{"formula": "ZnBeSi2N4", "sg": "I-4, tetragonal", "xc": "r2SCAN meta-GGA", "specific heat cv at 298 K [J/(g K)]": 0.612}
{"formula": "SnSiF6", "sg": "Fm-3m, cubic", "xc": "r2SCAN meta-GGA", "remark": "has imaginary modes; without LO-TO splitting", "highest phonon wavenumber at q = 0 (without LO–TO splitting) [cm⁻¹]": 682}
{"formula": "CdInAsS", "sg": "R3m, rhombohedral", "case": "for T = 600 K", "xc": "r²SCAN+rVV10", "upper cut-off frequency enclosing 50% of the integrated spectral thermal conductivity κ(ω) for 100 nm grains [cm⁻¹]": 46, "upper cut-off frequency enclosing 90% of the integrated spectral thermal conductivity κ(ω) for 100 nm grains [cm⁻¹]": 98}
{"formula": "BiSbTe", "sg": "Pnma, orthorhombic", "xc": "r²SCAN+rVV10", "mean Bi on-site force constant [N/m]": 73, "mean Sb on-site force constant [N/m]": 99, "mean Te on-site force constant [N/m]": 64}
{"formula": "BaCu2Se2", "sg": "I4/mmm, tetragonal", "xc": "HSE06 + spin-orbit coupling", "S (undoped, τ ∝ 1/DOS, 600 K) [uV/K]": -385, "S (undoped, τ ∝ 1/DOS, 900 K) [uV/K]": -457}
{"formula": "LuCu2Si2", "sg": "I4/mmm, tetragonal", "xc": "r2SCAN meta-GGA", "remark": "without LO-TO splitting", "highest phonon wavenumber at q = 0 (without LO–TO splitting) [cm⁻¹]": 486}
{"formula": "lithium disilicate (Li2Si2O5)", "sg": "Ccc2, orthorhombic", "xc": "r2SCAN meta-GGA", "remark": "signs depend on the cell's orientation", "piezoelectric charge constant (d15) [pC/N]": 2.9, "piezoelectric charge constant (d24) [pC/N]": 3.5, "piezoelectric charge constant (d31) [pC/N]": 4.0, "piezoelectric charge constant (d32) [pC/N]": 1.5, "piezoelectric charge constant (d33) [pC/N]": -5.7}
{"formula": "Ni2In-type Rb2S", "sg": "P63/mmc", "xc": "r²SCAN and r²SCAN+rVV10", "total (electronic + ionic) dielectric constant": 13.7}
{"formula": "BaFe2(SeO3)4", "sg": "P2/c", "case": "at 300 K", "xc": "r²SCAN+U", "percentage ratio of third-order to harmonic forces under classical thermal sampling": 16, "percentage share of four-phonon interactions in the scattering of heat-conducting phonons": 25, "100 × κC/(κP + κC)": 29}
{"formula": "Ba2BN2F", "sg": "Pnma, orthorhombic", "case": "mobile holes (h⁺)", "xc": "r²SCAN + spin-orbit coupling", "S (900 K, doping 1e+18 cm⁻³) [uV/K]": 782, "S (900 K, doping 1e+19 cm⁻³) [uV/K]": 584, "S (900 K, doping 1e+20 cm⁻³) [uV/K]": 386, "S (900 K, doping 1e+21 cm⁻³) [uV/K]": 197}
{"formula": "Y4C7", "sg": "P21/c", "case": "at 600 K", "xc": "r2SCAN meta-GGA", "phonon frequency at which cumulative κ_lat reaches 50% of the total [cm⁻¹]": 71, "phonon frequency at which cumulative κ_lat reaches 90% of the total [cm⁻¹]": 183}
{"formula": "Sr2SeS", "sg": "P4/mmm, tetragonal", "case": "mobile holes (h⁺)", "xc": "HSE06 + spin-orbit coupling", "S (300 K, doping 1e+18 cm⁻³) [uV/K]": 494, "S (300 K, doping 1e+19 cm⁻³) [uV/K]": 302, "S (300 K, doping 1e+20 cm⁻³) [uV/K]": 133, "S (300 K, doping 1e+21 cm⁻³) [uV/K]": 45}